First-principles data

| Compound | System | Theory | Remark | Result |
|---|---|---|---|---|
| a bilayer of ZrSSe (Se-Zr-S from the bottom) on ZrSe2 sliding from AbC AcB to AbC BaC stacking | sites lettered from the bottom, anions in capitals, strained to a common lattice | optB86b-vdW | not checked against measurements; sensitive to the choice of valence shells | interlayer binding energy (in AbC AcB stacking) 21.69 meV/Å²; sliding barrier (out of AbC AcB stacking) 14.58 meV per unit cell; sliding barrier per area (out of AbC AcB stacking) 1.207 meV/Å²; sliding barrier (out of AbC BaC stacking) 12.28 meV per unit cell; peak interlayer shear stress (out of AbC AcB stacking) 274 MPa |
| the aqueous oxidation of the Si-C bond of Si(OH)F2-CH2SiH3 (a cluster model of SiC or SiCO) by HO2⁻ | 3 further explicit waters, etchant at 1 mol/L, multistep oxidation | ωB97M-V/SMD//B3LYP-D4 | this method missed its lab check; B3LYP-D4 and ωB97M-V disagree, so the saddle may be misplaced; probably too high, as this functional overestimates saddles with a long O-O bond | Gibbs energy barrier at 25 °C (largest rise from the reactants or any minimum reached first, even off the path) 121.7 kJ/mol; log10 of the Eyring rate per bond in s⁻¹ (25 °C, 1 mol/L of etchant) -8.5; log10 of the second-order Eyring rate constant per bond in L mol⁻¹ s⁻¹ (25 °C, dilute limit) -2.8 |
| AlN (aluminum nitride) | complex of Zn at the Al position and an Al-site vacancy (Zn_{Al}–V_{Al}), charge 0, spin 1, about Cs symmetry, nucleus: Al with 4 N at 1.87 to 1.88 Å, 5.11 Å from the atom with the most spin, mean of 2 alike | r2SCAN on HSE06 geometries | the ground state is unsure; may be spin-contaminated | quadrupole coupling eQVzz/h of ²⁷Al 2.77 MHz; net spin on the atom (in its Voronoi cell) -0.001 electrons |
| wurtzite CdSe, space group P6₃mc (No. 186), doped with In at 1.39% of the Cd sites (2.4×10^20 cm^-3) | periodically repeated neutral impurity, at the pure host's r2SCAN+rVV10 lattice constants, SOC not included | r2SCAN meta-GGA | not checked against measurements | number of free electrons per dopant 1 |
| (100) surface of Si₀.₅Ge₀.₅ in the 2×1 reconstruction with one Cl at each end of every dimer | etch step (*Ge)GeCl3 + H(g) → *Ge• + GeHCl3(g) (H• breaking the last Ge-Ge back bond; once the site has reacted with 2 Cl2), at a site with one Ge that starts bonded to Cl at 2.17, Cl at 2.17, Cl at 2.19 and Ge at 2.57 Å, whose 2.57 Å bond breaks, 1.22 nm² cell | transition-state theory on rev-vdW-DF2//r2SCAN+rVV10 | r2SCAN+rVV10 missed its lab check on barriers; a lower path may exist; includes the strain of a crowded layer; one random arrangement of the alloy; semilocal DFT tends to lower or remove radicals' barriers | log10 of the rate of crossing the barrier in s⁻¹ (from the gas at 1 Torr, per free site, 25 °C) 2.8; log10 of the rate of crossing the barrier in s⁻¹ (from the gas at 1 Torr, per free site, 250 °C) 3.7; log10 of the rate of crossing the barrier in s⁻¹ (from the gas at 1 Torr, per free site, 600 °C) 4.3 |
| (V_N + Cl) near the interface of GaN(0001) with overlying Al₂SiO₅ | 1.5 Å from the Al₂SiO₅/Ga-face GaN(0001) interface (interface 1), on the GaN side | HSE06 hybrid DFT | one site in one model; not checked against measurements | binding energy (positive if bound) relative to a free Cl atom (Fermi level at the CBM of GaN) 0.60 eV |
| zircon-type ZrSiO₄ | complex of F at the O position and an O-site vacancy (F_{O}–V_{O}), charge -1, atom: O with 1 Si at 1.60 Å and 2 Zr at 2.04 to 2.70 Å, 4.2 Å from the defect | r2SCAN meta-GGA | - | Bader charge of O (ground state) -1.49 e; change in the Bader charge of O (from the perfect crystal) -0.01 e |
| ferroelectric orthorhombic hafnium oxide | complex of C at the O position and an O-site vacancy (C_{O}–V_{O}), charge +1, spin 1/2, on the O site with 4 Hf at a mean 2.18 Å and the O site with 4 Hf at a mean 2.18 Å, about C1 symmetry, nucleus: O with 3 Hf at 2.03 to 2.13 Å, 2.78 Å from the atom with the most spin | HSE06 hybrid DFT | this charge is never the stable one; the electron may be partly the host's own | net p spin on the atom (in its PAW sphere) 0.031 electrons |